Calculated properties

a-InGaZnO (In:Ga:Zn = 2:3:1), O atom (bonded to 2 Ga and 2 Zn; 3.46 Å from the defect) at an O vacancy holding one H (charge -1; as H on metal; the missing O was bonded to 1 In, 2 Ga and 1 Zn; nearest metals Zn at 1.5 Å, Ga at 1.8 Å, Ga at 2.1 Å, Zn at 2.6 Å and In at 3.6 Å) / r²SCAN (remark: such values missed their lab check; a learned potential made the glass; metals trap two of the electrons, and in HSE06 such forms are almost never as stable as charge +1) / quadrupole coupling C_Q of ¹⁷O: -3.23 MHz / field-gradient asymmetry η: 0.41
F in place of O at the 180° domain wall on (11-20) in R3c LiNbO3, the Y wall, charge +1, defect at (0.625, 0.875, 0.25) of the non-polar parent's rhombohedral cell, one defect per 82 Å² of wall / r2SCAN+rVV10 (remark: not checked against measurements) / barrier for the same area of wall without the defect: 0.212 eV
P42/nmc tetragonal ZrO2 containing 6.25% titanium on the metal sites, epitaxially strained to the (001) plane of the polar phase at -3% biaxial strain, in its own lowest-energy orientation, single Zr30Ti2O64 SQS / PBEsol (remark: the same calculation in r2SCAN+rVV10 missed its lab check) / mean static permittivity (at fixed strain): 43.7 / static permittivity normal to the film (at fixed strain, with its fourfold axis along the film's normal): 19.8 / lowest principal static permittivity (at fixed strain): 19.7 / middle principal static permittivity (at fixed strain): 50.6 / highest principal static permittivity (at fixed strain): 60.9
the reaction Ni(CO)* → Ni* + CO* on Ni/Si-terminated NiSi(111) / harmonic transition-state theory on rev-vdW-DF2 (remark: this method missed its lab check on barriers) / log10 of the forward rate constant in s⁻¹ (200 °C): -1.3 / log10 of the forward rate constant in s⁻¹ (300 °C): 1.2 / log10 of the forward rate constant in s⁻¹ (400 °C): 2.9 / log10 of the backward rate constant in s⁻¹ (300 °C, per site at unit coverages): 8.9
a-SiC:H (42 at.% H, Si40C44H60), one Ne atom / transition-state theory on rev-vdW-DF2 on r2SCAN+rVV10 geometries (remark: not checked against measurements; the glass is a bond-switching model; uncertain by an order of magnitude or more; a real film may be far more permeable) / log10 of the permeability in mol/(m s Pa) (dilute gas, 25 °C, median over 5 cells): -31.4 / log10 of the permeability in mol/(m s Pa) (dilute gas, 200 °C, median over 5 cells): -24.9 / log10 of the permeability in mol/(m s Pa) (dilute gas, 400 °C, median over 5 cells): -21.6
Nb on Mo's site beside O on S's site in free-standing monolayer 2H-MoS2 / rev-vdW-DF2 (remark: not checked against measurements) / formation energy when neutral (from bcc Nb, O2 gas, bcc Mo and α-S): -1.88 eV
a-InGaZnO (In:Ga:Zn = 2:1:1), O atom (bonded to 2 In, 1 Ga and 1 Zn; 3.95 Å from the defect) at interstitial H (charge -1; as a hydroxyl; nearest metals Zn at 2.4 Å, Ga at 2.9 Å, In at 2.9 Å, In at 2.9 Å and In at 3.0 Å) / LAK on r2SCAN geometries (remark: such values missed their lab check; a learned potential made the glass; it may ionize in a larger cell; metals trap two of the electrons, and in HSE06 such forms are almost never as stable as charge +1; the sign means little, as η is near 1) / quadrupole coupling C_Q of ¹⁷O: -1.83 MHz
gaseous SnH2F, name: fluorodihydridotin / binary-encounter-Bethe (BEB) theory on Hartree-Fock orbitals with an ωB97M-V threshold (remark: not checked against measurements) / total electron-impact ionization cross section at 70 eV: 5.35 Å² / total electron-impact ionization cross section at 100 eV: 5.18 Å² / total electron-impact ionization cross section at 200 eV: 4.12 Å² / total electron-impact ionization cross section at 500 eV: 2.45 Å² / total electron-impact ionization cross section at 1000 eV: 1.49 Å²
TiN (100), bare, reaction HfCl4 → HfCl3* + Cl* at a full inhibitor layer of bis(dimethylamino)dimethylsilane (bound by SiMe2(NMe2)2 → SiC4H12N* + C2H6N*; 1.1 per nm²), 1.78 nm² surface unit cell, gas-phase pressure of 10 Pa / transition-state theory on r2SCAN+rVV10 (remark: not checked against measurements; includes a rearrangement of the surface; its electronic state is in doubt; other bonds change too; with estimated vibrations) / log10 of the reverse rate constant in s⁻¹ (250 °C): 9.6
α-GeTe, palladium at an interstitial site / r2SCAN+rVV10 / Bader charge of the Pd atom (defect charge 0): -0.29 e
BHF2 adsorbed on the Mo(111) surface / optB88-vdW//rev-vdW-DF2 (remark: the same calculation in rev-vdW-DF2 missed its lab check) / adsorption energy (negative if bound): -1.19 eV / formation energy (against HF(g), BH3(g) and H2(g)): -4.20 eV
gaseous OsCl3, name: osmium trichloride / r2SCAN-D4//ωB97X-D3(BJ) (remark: not checked against measurements; includes a large, rough spin-orbit shift) / anion vertical detachment energy: 2.79 eV
C2H2 adsorbed on Si-terminated IrSi(011) (axes b < a < c) / rev-vdW-DF2 / shortest bond from adsorbate C to surface Si: 1.88 Å / shortest bond from adsorbate C to surface Ir: 2.26 Å / C-H bond length within the adsorbate: 1.10 Å / C-C bond length within the adsorbate: 1.42 Å
H–Si(111) (one Si–H bond per top-layer atom), surface Si atom (bonded to H and 3 Si; 0.9 Å below the adsorbate-free surface's top heavy atom) beside reacted F2 (split into 2 × F (on Si)), at a coverage of 0.87/nm² / PBEsol ΔSCF on r2SCAN+rVV10 geometries (remark: other products may be lower) / core-level Si 2p3/2 binding energy (from the vacuum level of the adsorbate-free surface, calibrated to one measured line): 104.16 eV / core-level Si 2p3/2 binding-energy shift (relative to the substrate's own line): 0.04 eV
bare W(110), MoCl5 adsorbed on a full inhibitor layer of benzotriazole (bound by benzotriazole → C6H5N3*; 2.0 per nm²), less one molecule per cell,, 1.48 nm² cell, gas at 10 Pa / transition-state theory on rev-vdW-DF2//r2SCAN+rVV10 (remark: not checked against measurements; with estimated vibrations) / log10 of the equilibrium fractional coverage by the intact molecule, ignoring reactions (400 °C): 0.0
am-InGaZnO4, O atom (neighbours Ga at 2.05 Å (which has 6 O), In at 2.11 Å (6 O), In at 2.15 Å (3 O), In at 2.25 Å (5 O); 2.14 Å from the defect) at an O vacancy (charge 0; the missing O was bonded to 3 In and 1 Ga; nearest metals In at 1.7 Å, In at 2.2 Å, Ga at 2.2 Å, In at 2.3 Å and Ga at 3.5 Å) / r2SCAN with half a core hole (remark: such values missed their lab check; a learned potential made the glass; it may ionize in a larger cell) / shift of the onset of the O K-edge absorption (relative to the same atom without the defect): -0.22 eV / shift of the centroid of the O K-edge absorption (relative to the same atom without the defect): -0.47 eV